First-principles data

compound; case; theory; remark; stable charge across the gap of 4H-SiC [e]
regular Si atom (as a self-trapping site) near the interface of SiO2 on the polar faces of 4H-SiC; 5.3 Å into amorphous SiO₂ from interface 2 (C face, (0001̄), of 4H-SiC), site bonded to 4 O; r2SCAN; "one site in one model; shallow levels aren't counted"; 0.00
near-interface Si dangling bond (three Si–C back bonds) in Al₂O₃/4H-SiC(0001) after Cl addition; 0.9 Å deep in 4H-SiC, interface 1, Si-face (0001) 4H-SiC/Al₂O₃; r2SCAN; "one site in one model; shallow levels aren't counted; a lower structure may be missing"; 0.00